Formula & Symmetry & System & Functional & Index of refraction at λ = 532 nm (if hν is below the direct bandgap) & Birefringence at 532 nm (if below the direct band gap) \\
\hline
orthorhombic K2BrClF2 & Cmcm & gap: HSE06, wavelength: 532, thickness: 500 & r2SCAN+rVV10 with independent particles and HSE06's gap, at 532 nm & 1.61 & 0.590 \\
GaSbO4 & P21212 & gap: HSE06, wavelength: 532, thickness: 500 & r2SCAN with independent particles and HSE06's gap, at 532 nm & 2.01 & 0.034 \\